DFT results

formula  space group  case  theory  remark  result
rhombohedral InGaZnO4  R3m  magnesium on the gallium site (Mg_{Ga}), 1 of 4 replaced  r²SCAN  -  unit-cell parameter a 3.316 Å; lattice parameter c 25.75 Å; average nearest-neighbor distance at the 5-coordinate dopant site 2.009 Å; ΔV/V (per-atom volumes) 0.270 %
monoclinic Mo2ReS5Te  Cm  -  HSE06+D3(BJ)  doubtful: it includes the strain energy of another functional's geometry  ΔEf -0.73 eV atom⁻¹
Ti3RhPt2  P4/mmm  (101) surface, 10.9 Å film  r²SCAN  -  mean nearest-neighbour distance 2.637 Å; vertical distance between the film's topmost and bottommost nuclei 10.60 Å; closest atom–atom distance 2.474 Å
tetragonal Sr2Zn4GaSn3  P-4m2  indium on the tin site (In_{Sn}) (4-fold site), 1 of 12 replaced  HSE12  -  density of states within about 0.4 eV of the Fermi energy 0.205 states/eV per atom
monoclinic HfAu6In  C2/m  neutral gold vacancy defect (Vac_{Au}) (next to 8 Au, 1 Hf and 3 In), 32-atom simulation cell  PBEsol  -  density of states within about 0.4 eV of the Fermi energy 0.274 states/eV per atom
tetragonal YTi2Ga2  I4/mmm  -  LDA  doubtful: it includes the strain energy of another functional's geometry  ΔEf -0.46 eV atom⁻¹
tetragonal Ti2NbAl9  I4/mmm  neutral niobium on the titanium site (Nb_{Ti}), 48 atoms per supercell, pure elements as reference  HSE06  doubtful: it includes the strain energy of another functional's geometry  formation energy E_f -0.31 eV
monoclinic Cd2Ge2P3As  C2  -  r²SCAN  -  electron band mass 0.08 m_0
orthorhombic SrCa2Te3  Immm  -  vdW-DF3-opt2  doubtful  electron band mass 0.35 m_0
(10-10) hexagonal Nb2CoNi3 surface  P63/mmc  t_film = 4.1 Å  PBEsol  -  calculated energy gap 0.00 eV
monoclinic YIn2SnSe4  P2/m  -  optPBE-vdW  -  density of states within about 0.4 eV of the Fermi energy 0.329 states/eV per atom
triclinic In3GaAs3Sb  P1  neutral indium on the antimony site (In_{Sb}), 32 atoms per supercell, pure elements as reference  HSE06  doubtful: it includes the strain energy of another functional's geometry  formation energy E_f 1.61 eV